Simulation summary

LiF(100), ligand transfer F* + CH3COCl → Cl* + CH3COF, which hands Cl to a top Li atom (originally bonded to 5 F), 1.18 nm² cell
functional: r²SCAN+rVV10
remark: the saddle may be that of another motion
r(Cl-Li) at the TS, bond formed: 2.28 Å
r(C-F) at the TS, bond formed: 1.43 Å
r(C-Cl) at the TS, bond broken: 2.56 Å
r(F-Li) at the TS, bond broken: 3.48 Å
lower limit of the imaginary vibrational frequency at the transition state: 46 1/cm